When Br1 Cu1 H1 Li1 in P3m1 is calculated with DFT (PBEsol), the ΔH_f is -0.37 eV atom⁻¹.